rhombohedral ordered Ge<sub>0.4</sub>Si<sub>0.6</sub> (R3m) was studied in DFT (PBE), where its computed E<sub>g</sub> equals 0.4 eV.